Formula & Case & Method & Remark & Added area-specific resistance vs. the undoped boundary [fΩ m²] & Area-specific resistance [fΩ m²] & R̄ [%] & Ballistic Landauer conductance per unit area [×10¹⁵ S/m²] \\
\hline
manganese at the symmetric [11̄0] tilt boundary Σ3 (112) of fcc copper & replacing Cu, 6.39 solute atoms per nm² & PBEsol + Landauer transport & the same calculation in r2SCAN missed its lab check on pure metals' clean boundaries; what a magnetic solute adds depends strongly on the functional; may not be converged & 0.236 & 0.341 & 27.8 & 0.8154 \\
Cu at the Σ19 (331)[11̄0] symmetric tilt CSL boundary in fcc Al & interstitial solute, 2.88×10¹⁴ atoms/cm² & LAK + Landauer transport & the same calculation in r2SCAN missed its lab check on pure metals' clean boundaries; may not be converged & 0.057 & 0.439 & 37.1 & 0.8455 \\
Ti at the Σ9 (114)[1-10] symmetric tilt grain boundary in fcc Rh & substituting for Rh, 3.26 solute atoms per nm² & PBEsol + Landauer transport & the same calculation in r2SCAN missed its lab check on pure metals' clean boundaries; may not be converged & 0.143 & 0.562 & 57.0 & 1.014 \\
Sn at the Σ7(321)[1̄11] symmetric tilt GB in fcc Ir & replacing Ir, 1.21 solute atoms per nm² & LAK + Landauer transport & the same calculation in r2SCAN missed its lab check on pure metals' clean boundaries; may not be converged & -0.003 & 0.813 & 61.6 & 0.7571 \\